Computed values

| Crystal | Space group | Method | Shear modulus (Hill average) [GPa] | Young's modulus (Hill average) [GPa] | Elastic constant C11 [GPa] | Elastic constant C12 [GPa] | Elastic constant C13 [GPa] | Elastic constant C33 [GPa] |
|---|---|---|---|---|---|---|---|---|
| ordered CuIn0.5Al0.5S2 | P-3m1 | MACE-MPA-0 (machine-learned potential) | 15.17 | 42.10 | 77.00 | 37.55 | 42.38 | 223.9 |